According to GW (G0W0@PBE), SnSi5 [P21/m] has a calculated bandgap of 0.68 eV.

According to MACE-MPA-0+D3(BJ) (machine-learned potential), SnGe3Si2N8 [Pm] has a shear modulus (VRH average) of 65.01 GPa and a Young's modulus (Voigt–Reuss–Hill average) of 173.2 GPa.